r2SCAN on HSE06 geometries run on gallium nitride, substitutional P impurity at the N site paired with H in an interstitial position, charge 0, spin 1/2, about Cs symmetry, nucleus: Ga with 3 N at 1.92 to 1.94 Å, 1 H at 2.09 Å and 1 P at 2.24 Å, 2.09 Å from the atom with the most spin (remark: this charge is never the stable one; the isotropic part lacks core polarization; in a test radical the isotropic part was over 25% off the all-electron value) finished: ⁶⁹Ga isotropic hyperfine coupling = 146 MHz, dipolar hyperfine coupling T(⁶⁹Ga) (A∥ = A_iso + 2T) = 11.7 MHz